Simulation summary

Task: estimate the PBEsol result for GaB2 [P6/mmm] (lattice parameters set to AlB2 values).
Answer: density of states within about 0.2 eV of the Fermi level 0.137 states/eV per atom

Q: What does WC give for GaMgPt2 [P4/mmm] (lattice parameters set to Pt2AgGa values)?
A: The density of states within about 0.2 eV of the Fermi level is 0.253 states/eV per atom and the mean Fermi velocity is 8.584 10⁵ m/s.

Task: estimate the r2SCAN+rVV10 result for In3BN2P2 [P-4m2].
Answer: density of states within about 0.2 eV of the Fermi level 0.098 states/eV per atom

Q: What does BLYP give for MoTa2Nb [F-43m] (lattice parameters set to NbW2Mo values)?
A: The density of states within about 0.2 eV of the Fermi level is 1.071 states/eV per atom.

Q: What does LDA give for Pd2Te2SeS [Pm]?
A: The density of states within about 0.2 eV of the Fermi level is 0.456 states/eV per atom.

Q: What does HSE06 give for NiRu3Y2 [R-3m] (lattice parameters set to Sc2Ru3Ni values)?
A: The density of states within about 0.2 eV of the Fermi level is 0.386 states/eV per atom.

Q: What does HSE06 give for AuNi7 [Fm-3m]?
A: The density of states within about 0.2 eV of the Fermi level is 0.213 states/eV per atom, the spin polarisation near the Fermi level is 16.27 % and the largest spin moment on one atom is 1.188 μB.

Task: estimate the HSE06 result for MgBa [Pm-3m].
Answer: density of states within about 0.2 eV of the Fermi level 0.666 states/eV per atom and mean Fermi velocity 6.358 10⁵ m/s